Calculated properties

Zr2InMg (P4/mmm) | SG4 | volume 21.6 Å³/atom
MgCaSi$_2$P$_4$ (I-4) | r²SCAN | mean electronic relative permittivity 8.514 | long-wavelength refractive index (mean over directions) 2.918
Mo$_2$V$_3$ (R-3m), at 3 GPa | PBEsol | density of states within about 0.2 eV of the Fermi level 0.840 states/eV per atom
HfZr2S2Se4 (P3m1), -0.75% biaxial strain in the (0001) plane | PET-OMAD-S+D3(BJ) (machine-learned potential) | lowest optical phonon at the zone centre (negative if imaginary) 31.14 cm⁻¹
GeIn$_2$Te$_4$ (R-3m) | LDA | lowest optical phonon at the zone centre (negative if imaginary) -36.39 cm⁻¹
Ga2TeS4 (C2/m) | r2SCAN+D3(BJ) | formation energy -0.61 eV/atom
NbZr$_3$Si$_4$ (Pm) | r²SCAN | density 5.837 g/cm³ | mean distance to the nearest neighbour 2.571 Å | lattice constant a 5.249 Å | lattice constant b 3.772 Å | lattice constant c 6.882 Å | β of the conventional cell 90.66 °
D019 SnFe$_3$ (P6$_3$/mmc), +2.4% biaxial strain in the (0001) plane | MACE-MPA-0 (machine-learned potential) | energy relative to the unstrained cell 7.899 meV/atom | mean in-plane stress, positive in tension 3.512 GPa
Sn$_2$InPtBa (Imm2) | HSE06 (remark: without LO-TO splitting) | highest zone-center phonon frequency 175 cm-1
AlGa$_2$AgY (I-4m2) | LDA | formation energy -0.54 eV/atom
CuPt$_2$Mo (P4/mmm) | r²SCAN | formation energy -0.31 eV/atom
Cd$_4$SSe$_3$ (Pmmm), on the lattice of Sn4SSe3 | PBEsol | density of states within about 0.2 eV of the Fermi level 0.352 states/eV per atom